Computed values

Formula; Symmetry; Method; Result; experiment
Zn2Cr2O7; Cm; r2SCAN+U; elastic constant (C46) -2.7 GPa; -
Pt2Al3; P-3m1; r²SCAN; "absorption of a small sphere in water (400 to 700 nm) 16 μm²/μm³; absorption of a small sphere in water (700 to 1350 nm) 9.4 μm²/μm³"; -
Li6Ru2O7; P-1; r²SCAN; formation energy -1.76 eV/atom; -
Ca3AlSb3; Pnma; HSE; calculated band gap 0.76 eV; band gap = 0.65 eV
Rb2BaOs2O7; I4/mmm; r²SCAN; "energy above hull 25 meV/atom; cohesive energy 5.02 eV/atom; density 7.60 g/cm³; formation energy with spin-orbit coupling -1.724 eV/atom"; -
C13H13BrO3; Cc; r2SCAN+rVV10; "energy above hull 243 meV/atom; cohesive energy 4.87 eV/atom; density 1.77 g/cm³"; -
orthorhombic SrSnO3; Pnma; r²SCAN; "hole mass (along c) 1.9 m_e; hole mass (along b) 2.0 m_e; hole mass (along a) 2.4 m_e"; -
ZnMnCr2O6; R3; r2SCAN+U; electron effective mass 4.10 m_e; -